ωB97X-D3(BJ) gives the product complex of the gas-phase ligand exchange HfCl4 + GeH4 → HfHCl3 + GeH3Cl (singlet) a Ge-Cl bond distance (bond that forms during the reaction) of 2.21 angstrom and a Mayer bond order for the germanium–chlorine bond established in the course of the reaction of 0.82. ωB97X-D3(BJ) predicts that the protonolysis reaction GeCl$_{2}$F$_{2}$(g) + HF(g) → GeClF$_{3}$(g) + HCl(g) has a bond length r(Ge–Cl) (reactant 1, reacting bond) of 2.09 angstrom, a MBO(Ge–Cl) for the reacting bond in the first reactant of 1.15, a Ge Hirshfeld charge (first reactant) of 0.58 e, a reacting H-F bond distance in reactant 2 of 0.93 angstrom and a Mayer bond index for the H-F bond that reacts in the second reactant of 0.97. ωB97X-D3(BJ) gives the transition state of the gas-phase ligand exchange GeCl4 + SiF4 → GeCl3F + SiClF3 (singlet path) a breaking Ge–Cl bond length of 2.43 angstrom, a bond order (Mayer) of the Ge–Cl bond undergoing cleavage of 0.51, a breaking Si–F bond length of 1.87 angstrom, a bond order (Mayer) of the Si–F bond undergoing cleavage of 0.59, an incipient Ge–F bond distance of 1.93 angstrom and a MBO of the forming Ge–F bond of 0.49.